[GGA-PBEsol] monoclinic C4 Cd1 N4 Pb1 S4 [C2]: Debye temperature ΘD from the average sound velocity = 152.3 K